Formula & Symmetry & Case & Functional & Remark & Result \\
\hline
wurtzite GaN & P63mc & B on Ga's site next to Mn on Ga's site, charge +1, C1 symmetry, local vibrational mode: the 8th highest of 10, in a phonon gap & DFT (r2SCAN) & - & kinetic energy fraction of the mode localized on a N atom near the defect 0.03 \\
InP & - & complex formed by a magnesium atom occupying an indium lattice site and antisite phosphorus on the indium sublattice, charge 0, C1 symmetry, local vibrational mode: the 8th highest of 12 found about its light atoms, in a phonon gap & DFT (r2SCAN) & further local modes may be missing & fraction of the mode's kinetic energy localized on the defect's Mg atom 0.23; fraction of the mode's kinetic energy localized on the defect's P atom 0.11; squared amplitude of the normalized mass-weighted eigenvector on a P atom 2.51 Å from the defect Mg 0.07; squared amplitude of the normalized mass-weighted eigenvector on a P atom 2.55 Å from the defect Mg 0.05; fractional contribution to the mode kinetic energy from one P neighbor 2.30 Å from the defect's P 0.05; kinetic energy fraction of the mode localized on an In atom near the defect 0.05 \\